Simulation summary

GeSb2SeTe3 (R3m), +2.4% uniaxial strain along [0001] / DFT (PBEsol) / lattice constant a 4.154 Å / lattice constant c 39.34 Å / density 6.590 g/cm³ / mean distance to the nearest neighbour 2.917 Å / shortest distance from Sb to its first shell of neighbours 2.829 Å / longest distance from Sb to its first shell of neighbours 3.130 Å
GaAl2PAs2 (P3m1), +0.5% uniaxial strain along [0001] / DFT (PBEsol) / lattice constant a 3.960 Å / lattice constant c 9.747 Å / density 3.820 g/cm³ / mean distance to the nearest neighbour 2.414 Å / shortest distance from Al to its first shell of neighbours 2.381 Å / longest distance from Al to its first shell of neighbours 2.465 Å